[r²SCAN+rVV10] Au(001) on SrF2(110) (fluorite structure): equilibrium interface separation d_eq = 2.78 Å
[self-consistent phonons (a learned potential corrected by r²SCAN, on DFT's structure as the potential relaxed it when warm)] orthorhombic barium selenate (BaSeO4) (Pnma), temperature: 300: anharmonicity score at 300 K for classical nuclei from SCPH with an r²SCAN-corrected ML potential = 0.26
[r²SCAN+rVV10] Ag (001) on Sn-ended Ti2SnC (0001) (211 MAX type): work of separation W_sep = 1.98 J/m^2, adhesion work (no more than twice the surface energy of the metal) = 1.98 J/m^2, equilibrium wetting angle θ_eq = 58.0 deg, equilibrium interface separation d_eq = 2.42 Å
[r²SCAN+rVV10] hexagonal Co (0001)/cubic BaF2 (111) interface (remark: this method failed a lab check: work of separation): work of separation W_sep = 0.657 J/m^2